First-principles data

Zn substituting for Pd in Ca3Pd4Al4 (space group I-42m) (1 in 12) was studied in MACE-MPA-0 (machine-learned potential), where its substitution energy E_sub equals 1.20 eV.
Within MS0, a Pb_Tl center (6-fold site) in Nb₂Tl₅S₄Cl₉ (space group #71) (1/10 substitution) (remark: doubtful: it includes the strain energy of another functional's geometry) is found to have a substitution energy E_sub of 1.39 eV.
Within DFT-r2SCAN, a Na_Rb center in RbH₃O₂ (space group #36) (1/6 substitution) is found to have a substitution energy E_sub of 0.48 eV.
As substituting for N (site 3 of 3) in Ti4VC2N3 (space group R3m) (1 in 12) was studied in SOGGA11 (remark: doubtful: it includes the strain energy of another functional's geometry), where its substitution energy E_sub equals 4.00 eV.
Within DFT (LDA), an In_Zn center in CdZnTe₂ (space group #160) (1/7 substitution) (remark: doubtful: it includes the strain energy of another functional's geometry) is found to have a substitution energy E_sub of 0.72 eV.
Within DFT (LDA), a Fe_Ga center (4-fold site) in Ga₂Al₄N₃P₃ (space group #8) (1/4 substitution) (remark: doubtful: it includes the strain energy of another functional's geometry) is found to have a substitution energy E_sub of 1.71 eV.
A Nb_Mo center in Hg₂Mo₂O₇ (space group #13) (1/8 substitution) was studied in DFT-HSE06 (remark: doubtful: it includes the strain energy of another functional's geometry), where its substitution energy E_sub equals -0.35 eV.
Within DFT-PBEsol, a Se_As center (site 3 of 4) in InGa₅N₂As₄ (space group #6) (1/8 substitution) is found to have a substitution energy E_sub of -0.39 eV.